A Ga atom (bonded to 4 O at 1.81 to 1.89 Å) in a-GaZnO (Ga:Zn = 2:1) (pristine structure from quench run 5) was studied in HSE06 on r2SCAN geometries (remark: such values missed their lab check; a learned potential made the glass), where its quadrupole coupling C_Q of ⁷¹Ga equals 17.1 MHz.

Li on Al's site next to interstitial H in wurtzite AlN (P63mc) (charge +1, spin 1, about Cs symmetry, nucleus: N with 4 Al at 1.88 to 1.90 Å, 2.92 Å from the atom with the most spin, mean of 2 alike) was studied in HSE06 (remark: the ground state is unsure), where its isotropic ¹⁴N hyperfine coupling a equals 1.13 MHz, its axial ¹⁴N hyperfine coupling b (A∥ = a + 2b) equals 1.11 MHz, its quadrupole coupling eQVzz/h of ¹⁴N equals 0.14 MHz, its field-gradient asymmetry η equals 0.43, its net spin on the atom (in its Voronoi cell) equals 0.037 electrons and its net s spin on the atom (in its PAW sphere) equals 0.001 electrons.

Pt substituting for Ti in rutile (TiO2) (N↑ − N↓ equivalent to 0 μB at q = 0 and 1 μB at q = -1) was studied in HSE06 (remark: depends on the cell's size; from an extrapolated curve; such values missed their lab check), where its relaxation energy (charge -1, from the geometry of charge 0) equals 0.60 eV and its Huang Rhys factor (charge -1, from the geometry of charge 0) equals 16.

A complex of La substituting for Hf and C substituting for O in monoclinic HfO2 (3-coordinate O site, mean O–Hf bond length 2.08 Å, spin-only moments 2 μB (charge +1) and 1 μB (charge 0), charge 0 in a higher-lying local minimum) was studied in HISS (remark: it has rearranged away from the named sites; one charge is never the lowest (negative U); such values missed their lab check), where its emission width at 0 K (electron capture at charge +1) equals 0.47 eV.

the aqueous oxidation of the Ge-H bond of Ge(GeH3)3-H (a cluster model of germanium) by H2O2 with HF (3 further explicit waters, etchant at 1 mol/L, its parts already together, one-step oxidation) was studied in ωB97M-V/SMD//B3LYP-D4 (remark: this method missed its lab check), where its electronic energy of the reactant complex relative to the separated reactants equals -27.1 kJ/mol and its electronic energy of the product complex relative to the separated reactants equals -392.9 kJ/mol.

Within rev-vdW-DF2, the band of the torsion of CH3 bonded to Si (mixed with the torsion of CH3 bonded to N; one mode per cell) at the reacting site after the step SiMe3* → SiMe2* + Me* (earlier: SiMe3(NMe2) dissociates at its bond to NMe2) on bare Ru(0001) (1.0 nm² cell) (remark: not checked against measurements; the product may have lower forms) is found to have an infrared intensity (per cell, field normal to the surface) of 0.3 km/mol.

solid Ti2(iPr-amd)2Cl6 (molecular solid crystallizing in P21/c, primitive cell containing 2 formula units) was studied in rev-vdW-DF2 (remark: this method missed its lab check on differences between like compounds; melting and decomposition are ignored; this method overstates metal-organics' vapor pressures, on average over tenfold; this functional's sublimation energies depend on the pseudopotentials), where its log10 of the vapor pressure in Pa (25 °C) equals -2.9, its log10 of the vapor pressure in Pa (75 °C) equals 0.1, its log10 of the vapor pressure in Pa (125 °C) equals 2.3, its log10 of the vapor pressure in Pa (175 °C) equals 4.0 and its sublimation temperature at a vapor pressure of 1 Torr equals 394 K.

Within PBEsol at r2SCAN's lattice, Be on In's site next to Sn on In's site in zinc-blende InP (F-43m) (charge 0, Cs symmetry, local vibrational mode: the highest of 6) is found to have a harmonic wavenumber (64-site cell, one k-point) of 472 cm-1.